Computed values

Task: estimate the r2SCAN result for a neutral Si vacancy (site 2 of 3) in Ti2VSi3 (Amm2) (36-atom cell, from the pure elements).
Answer: ΔE$_f$ 1.96 eV

Task: estimate the PET-OMAD-S (machine-learned potential) result for neutral N at an interstitial site (N$_{\mathrm{i}}$) in Ba$_2$Mg$_6$Ge$_3$ (P31m, #157) (33-atom host supercell, chemical potentials taken from the elemental phases).
Answer: ΔE$_f$ -1.24 eV

Q: What does r2SCAN+rVV10 give for a neutral Cu-on-Zn antisite (4-fold site) in Ca2Cu4Zn3Al (P-4m2) (30-atom cell, from the pure elements)?
A: The ΔE$_f$ is 0.41 eV.

Q: What does r2SCAN+SOC give for neutral He at an interstitial site (He$_{\mathrm{i}}$) in Ta$_{13}$Mo$_3$ (Amm2, #38) (supercell size: 32 atoms, chemical potential limit: Ta-rich) (remark: doubtful: it includes the strain energy of another functional's geometry)?
A: The ΔE$_f$ is 3.50 eV.

Task: estimate the MACE-MPA-0 (machine-learned potential) result for a neutral Rh vacancy in La3Rh2Pt7 (C2/m) (36-atom cell, from the pure elements).
Answer: ΔE$_f$ 0.63 eV

Q: What does HSE06 give for a neutral missing Pt atom (v$_{\mathrm{Pt}}$) in W$_2$Ir$_5$Pt (Amm2, #38) (32-atom host supercell, chemical potentials taken from the elemental phases) (remark: doubtful: it includes the strain energy of another functional's geometry)?
A: The ΔE$_f$ is 2.15 eV.

Task: estimate the r2SCAN+D3(BJ) result for a neutral missing Hf atom (v$_{\mathrm{Hf}}$) in ordered Hf$_{0.5}$Ti$_{0.5}$Se$_{1.5}$Te$_{0.5}$ (Pm, #6) (24-atom host supercell, chemical potentials taken from the elemental phases) (remark: doubtful: the cell, or its vacuum, may be too small for this result).
Answer: ΔE$_f$ 6.21 eV

Q: What does r2SCAN+D3(BJ)-ATM give for a neutral missing Te atom (v$_{\mathrm{Te}}$) (site 2 of 3) in ordered Mg$_{0.5}$Zn$_{0.5}$S$_{0.25}$Te$_{0.75}$ (Pm, #6) (32-atom host supercell, chemical potentials taken from the elemental phases) (remark: doubtful: it includes the strain energy of another functional's geometry)?
A: The ΔE$_f$ is 3.55 eV.